Computed values

[RPBE at r2SCAN's lattice] alpha-Al2O3 (space group R-3c), nitrogen atom occupying an oxygen lattice site, charge +3, C1 symmetry (remark: the structure may be metastable in r2SCAN): average distance between the defect N atom and 2 neighboring O atoms = 1.506 Å
[r2SCAN meta-GGA] amorphous In-Zn oxide (In:Zn = 1:3), Zn atom (bonded to 4 O; 2.43 Å from the defect) at an O vacancy holding two H (charge +2; as one H on metal and a hydroxyl; the missing O was bonded to 3 In and 1 Zn; nearest metals Zn at 2.1 Å, In at 2.1 Å, In at 2.2 Å, In at 2.7 Å and Zn at 2.8 Å) (remark: not checked against measurements; a learned potential made the glass; without the cell's charged background, about 0.2 eV higher per unit of positive charge; with the core hole its sign may differ): initial-state zinc 1s core-electron binding energy minus its mean value in the film without defects = 0.51 eV, Zn 1s binding energy shift in the initial-state approximation, relative to the same atom without the defect = 0.26 eV